[a mean-field microkinetic model on RPBE//rev-vdW-DF2 (worse than guessing on published processes)] thermal ALD of PtSi on Si-terminated PtSi(011) (axes b < a < c) from Pt(CH3)2(cod), then Si2Cl6, then H2, doses: 10 Pa for 2 s then 100 Pa for 10 s then 100 Pa for 10 s, with 5 s purges, cod: 1,5-cyclooctadiene (remark: this model missed its lab check; growth from the precursor alone may be false; the model has no sink for the precursor's carbon, so any that stays limits growth; some by-products' volatility is assumed; no growth of PtSi, with solid C favoured; that may be false, as this functional puts deposition too far uphill; not yet steady): net growth per cycle (GPC) of Pt at 200 °C = 0.00 atoms/nm², net growth per cycle (GPC) of Si at 200 °C = 0.00 atoms/nm², net growth per cycle (GPC) of Pt at 300 °C = 0.0056 atoms/nm², net growth per cycle (GPC) of Si at 300 °C = 0.00 atoms/nm²